Relaxed structures from a DFT study of RuCpEt(CO)2 adsorbed on bare θ-TaN(0001), ending in Ta

They can include metastable forms and reference structures, such as a clean host or a free molecule. Learned potentials proposed many of the starting structures, and made any amorphous part.

A slab (C9H10N36O2RuTa48), relaxed in r2SCAN+rVV10 with the first 36 atoms held:
106
Lattice="10.1499 0 0 -5.0749 8.79 0 0 0 30" pbc="T T F"
Ta 0 0 5
Ta 5.075 0 5
Ta 2.537 1.465 5
Ta 7.612 1.465 5
Ta 0 2.93 5
Ta 5.075 2.93 5
Ta -2.537 4.395 5
Ta 2.537 4.395 5
Ta 0 5.86 5
Ta 5.075 5.86 5
Ta -2.537 7.325 5
Ta 2.537 7.325 5
N 3.383 0 6.44
N 8.458 0 6.44
N 0.846 1.465 6.44
N 5.921 1.465 6.44
N -1.692 2.93 6.44
N 3.383 2.93 6.44
N 0.846 4.395 6.44
N 5.921 4.395 6.44
N -1.692 5.86 6.44
N 3.383 5.86 6.44
N -4.229 7.325 6.44
N 0.846 7.325 6.44
Ta 0 0 7.88
Ta 5.075 0 7.88
Ta 2.537 1.465 7.88
Ta 7.612 1.465 7.88
Ta 0 2.93 7.88
Ta 5.075 2.93 7.88
Ta -2.537 4.395 7.88
Ta 2.537 4.395 7.88
Ta 0 5.86 7.88
Ta 5.075 5.86 7.88
Ta -2.537 7.325 7.88
Ta 2.537 7.325 7.88
N 0.848 1.465 9.325
N 5.924 1.464 9.33
N 3.385 2.932 9.326
N 8.458 2.927 9.329
N 0.847 4.395 9.329
N 5.918 4.399 9.33
N -1.693 5.856 9.325
N 3.384 5.862 9.334
N 0.844 7.323 9.329
N 5.915 7.322 9.328
N -1.69 8.789 9.326
N 3.381 8.788 9.333
Ta 5.078 0 10.767
Ta 2.543 1.464 10.758
Ta 7.613 1.462 10.774
Ta 0.003 2.931 10.764
Ta 5.078 2.931 10.76
Ta 2.54 4.398 10.769
Ta 7.61 4.391 10.765
Ta -0.005 5.854 10.765
Ta 5.069 5.862 10.783
Ta -2.544 7.319 10.759
Ta 2.53 7.323 10.777
Ta -5.071 8.789 10.764
N 0.867 1.473 12.187
N 5.945 1.456 12.214
N -1.685 2.923 12.192
N 3.375 2.921 12.173
N 0.838 4.399 12.2
N 5.926 4.41 12.192
N -1.7 5.846 12.192
N 3.373 5.872 12.222
N 0.813 7.307 12.184
N 5.915 7.33 12.198
N -1.697 8.776 12.174
N 3.389 8.773 12.219
Ta 0.078 0.029 13.625
Ta 2.538 1.459 13.636
Ta 0.007 2.919 13.625
Ta 5.101 2.917 13.587
Ta 7.61 4.386 13.64
Ta -2.525 7.328 13.615
Ta -0.057 8.734 13.648
Ta 7.701 1.451 13.668
Ta 2.519 4.379 13.669
Ta -0.07 5.864 13.699
Ta 5.069 5.873 13.739
Ta 2.436 7.329 13.66
O 3.6 8.695 15.034
C 4.204 7.371 15.123
C 1.384 5.124 15.311
C 4.903 1.652 15.454
C 6.187 2.365 15.453
C 3.835 2.688 15.536
C 5.898 3.842 15.52
O 0.239 5.408 15.795
Ru 3.242 5.828 15.83
H 4.794 0.629 15.868
H 7.106 1.947 15.894
H 2.878 2.381 15.974
H 6.684 4.456 15.982
C 4.463 3.997 16.065
H 1.068 7.324 16.743
C 2.118 7.213 16.994
H 2.622 8.166 17.118
H 4.516 3.949 17.169
H 3.136 5.431 17.785
C 2.376 6.228 18.092
H 1.493 5.656 18.372
H 2.862 6.656 18.971

The free adsorbate (C9H10O2Ru), relaxed in r2SCAN+rVV10:
22
C9H10O2Ru
Ru -0.028 0.741 -0.806
C 1.789 -0.536 -0.995
C 1.273 -1.728 -1.525
C 0.636 -2.444 -0.469
C 0.674 -1.679 0.681
C 1.354 -0.449 0.389
H 2.543 0.078 -1.465
H 1.384 -2.062 -2.545
H 0.121 -3.388 -0.582
H 0.24 -1.937 1.636
H 1.796 0.196 1.138
C -1.765 0.952 1.715
C -1.022 1.761 0.671
H -2.414 0.196 1.269
H -2.389 1.601 2.34
H -1.07 0.439 2.381
H -0.417 2.539 1.139
H -1.73 2.27 -0.02
C 1.098 2.206 -1.046
O 1.729 3.145 -1.27
C -1.46 -0.628 -1.152
O -2.343 -1.273 -1.483

A slab (C9H10N36O2RuTa48), relaxed in rev-vdW-DF2 with the first 36 atoms held:
106
Lattice="10.1844 0 0 -5.0922 8.8199 0 0 0 30.102" pbc="T T F"
Ta 0 0 5.017
Ta 5.092 0 5.017
Ta 2.546 1.47 5.017
Ta 7.638 1.47 5.017
Ta 0 2.94 5.017
Ta 5.092 2.94 5.017
Ta -2.546 4.41 5.017
Ta 2.546 4.41 5.017
Ta 0 5.88 5.017
Ta 5.092 5.88 5.017
Ta -2.546 7.35 5.017
Ta 2.546 7.35 5.017
N 3.394 0 6.462
N 8.487 0 6.462
N 0.849 1.47 6.462
N 5.941 1.47 6.462
N -1.698 2.94 6.462
N 3.395 2.94 6.462
N 0.849 4.41 6.462
N 5.941 4.41 6.462
N -1.698 5.88 6.462
N 3.394 5.88 6.462
N -4.243 7.35 6.462
N 0.849 7.35 6.462
Ta 0 0 7.907
Ta 5.092 0 7.907
Ta 2.546 1.47 7.907
Ta 7.638 1.47 7.907
Ta 0 2.94 7.907
Ta 5.092 2.94 7.907
Ta -2.546 4.41 7.907
Ta 2.546 4.41 7.907
Ta 0 5.88 7.907
Ta 5.092 5.88 7.907
Ta -2.546 7.35 7.907
Ta 2.546 7.35 7.907
N 3.397 -0.001 9.358
N 0.851 1.471 9.356
N 5.944 1.469 9.361
N 3.397 2.943 9.357
N 8.487 2.938 9.359
N 0.85 4.41 9.36
N 5.938 4.414 9.361
N -1.698 5.877 9.357
N 3.396 5.882 9.364
N 0.846 7.348 9.36
N 5.935 7.347 9.359
N 3.393 8.818 9.363
Ta 0.005 -0.001 10.8
Ta 5.096 0 10.805
Ta 2.553 1.47 10.795
Ta 7.64 1.468 10.81
Ta 0.003 2.942 10.802
Ta 5.095 2.942 10.796
Ta 2.549 4.413 10.805
Ta 7.636 4.407 10.802
Ta -0.005 5.874 10.801
Ta 5.087 5.882 10.818
Ta -2.551 7.345 10.796
Ta 2.539 7.348 10.812
N 0.869 1.478 12.227
N -1.692 2.934 12.233
N 3.388 2.934 12.213
N 0.84 4.415 12.24
N 5.944 4.426 12.233
N -1.705 5.866 12.234
N 0.817 7.331 12.226
N 5.936 7.355 12.238
N -1.702 8.807 12.217
N 5.968 1.461 12.253
N 3.386 5.892 12.259
N 3.401 8.804 12.255
Ta 5.117 2.923 13.635
Ta 0.075 0.025 13.67
Ta 2.545 1.465 13.679
Ta 7.722 1.457 13.71
Ta 0.008 2.93 13.669
Ta 2.528 4.394 13.711
Ta 7.636 4.402 13.682
Ta -0.067 5.883 13.744
Ta -2.537 7.352 13.66
Ta 2.45 7.359 13.699
Ta -0.057 8.769 13.692
Ta 5.086 5.892 13.781
O 3.599 8.729 15.085
C 4.218 7.391 15.171
C 1.393 5.145 15.359
C 4.929 1.653 15.505
C 6.22 2.374 15.503
C 3.856 2.69 15.593
C 5.919 3.853 15.573
O 0.234 5.426 15.842
H 4.821 0.627 15.933
Ru 3.255 5.839 15.885
H 7.138 1.964 15.97
H 2.889 2.379 16.028
H 6.708 4.48 16.034
C 4.483 4.002 16.121
H 1.08 7.349 16.806
C 2.135 7.23 17.065
H 4.538 3.957 17.233
H 2.65 8.187 17.187
H 3.128 5.413 17.834
C 2.391 6.238 18.16
H 1.494 5.68 18.458
H 2.909 6.656 19.036

A slab (C9H10N36O2RuTa48), relaxed in vdW-DF2 with the first 36 atoms held:
106
Lattice="10.427 0 0 -5.2135 9.03 0 0 0 30.819" pbc="T T F"
Ta 0 0 5.137
Ta 5.214 0 5.137
Ta 2.606 1.505 5.137
Ta 7.82 1.505 5.137
Ta 0 3.01 5.137
Ta 5.214 3.01 5.137
Ta -2.606 4.515 5.137
Ta 2.606 4.515 5.137
Ta 0 6.02 5.137
Ta 5.213 6.02 5.137
Ta -2.606 7.525 5.137
Ta 2.606 7.525 5.137
N 3.475 0 6.616
N 8.689 0 6.616
N 0.869 1.505 6.616
N 6.083 1.505 6.616
N -1.738 3.01 6.616
N 3.475 3.01 6.616
N 0.869 4.515 6.616
N 6.083 4.515 6.616
N -1.738 6.02 6.616
N 3.475 6.02 6.616
N -4.345 7.525 6.616
N 0.869 7.525 6.616
Ta 0 0 8.095
Ta 5.214 0 8.095
Ta 2.606 1.505 8.095
Ta 7.82 1.505 8.095
Ta 0 3.01 8.095
Ta 5.214 3.01 8.095
Ta -2.606 4.515 8.095
Ta 2.606 4.515 8.095
Ta 0 6.02 8.095
Ta 5.213 6.02 8.095
Ta -2.606 7.525 8.095
Ta 2.606 7.525 8.095
N 3.476 0.002 9.574
N 0.87 1.503 9.57
N 6.076 1.511 9.583
N 3.483 3.01 9.585
N 8.688 3.009 9.567
N 0.871 4.516 9.576
N 6.079 4.511 9.587
N -1.737 6.019 9.574
N 3.478 6.021 9.582
N 0.868 7.525 9.578
N 6.078 7.522 9.576
N 3.474 9.025 9.576
Ta 7.817 1.506 11.045
Ta 0.001 3.006 11.045
Ta -2.612 7.524 11.05
Ta 5.216 0.006 11.06
Ta 2.61 1.509 11.056
Ta 5.214 3.011 11.106
Ta 2.612 4.515 11.062
Ta 7.82 4.512 11.052
Ta 0.003 6.018 11.06
Ta 5.211 6.018 11.08
Ta 2.605 7.523 11.072
Ta 5.213 9.026 11.056
N 8.688 0.016 12.49
N 0.862 1.487 12.507
N 6.085 1.523 12.537
N 3.476 3.002 12.529
N 8.694 2.999 12.472
N 0.857 4.498 12.483
N 6.117 4.503 12.535
N -1.74 6.012 12.494
N -4.354 7.54 12.524
N 0.853 7.524 12.527
N -1.748 9.019 12.486
N 3.453 6.036 12.55
Ta -0.003 0.031 14.046
Ta 2.554 1.468 13.991
Ta 7.86 1.544 13.973
Ta 0.004 3.017 14.005
Ta 2.544 4.472 14.028
Ta -2.568 4.56 13.971
Ta -0.041 6.045 14.05
Ta -2.61 7.55 13.987
Ta -0.093 8.942 13.995
Ta 5.252 6.005 14.057
Ta 2.584 7.557 14.09
Ta 5.241 2.918 14.281
O 8.68 0.165 15.195
C 1.068 4.484 15.458
O -0.219 4.501 15.839
C 4.449 6.888 15.779
C 5.356 1.27 16.119
H 5.371 0.17 16.23
Ru 2.856 6.098 16.169
C 6.538 2.106 16.259
H 7.546 1.734 16.404
C 4.216 2.082 16.482
H 3.211 1.709 16.646
C 6.1 3.403 16.694
C 4.695 3.367 16.853
H 6.741 4.225 16.972
H 4.091 4.18 17.219
H 0.619 6.747 17.578
C 1.644 6.536 17.902
H 2.063 7.445 18.343
H 1.24 4.454 18.469
C 1.661 5.365 18.905
H 2.675 5.137 19.25
H 1.068 5.598 19.799
